Simulation summary

When hydrogen substituting for oxygen (H_O) in a-InGaZnO4 at a low density of 5.24 g/cm³ (mean of the values at the individual sites) is calculated with HSE06 + transition-state theory with r²SCAN prefactors (remark: a learned potential made the glass; not checked against measurements), the log10 k_hop(100 °C) in s⁻¹, minimum-Ea transfer of H from a metal cation to a lattice oxygen giving OH, charge state +1 is -3.6, the log10 k_hop(250 °C) in s⁻¹, minimum-Ea transfer of H from a metal cation to a lattice oxygen giving OH, charge state +1 is 1.2 and the log10 k_hop(400 °C) in s⁻¹, minimum-Ea transfer of H from a metal cation to a lattice oxygen giving OH, charge state +1 is 4.0.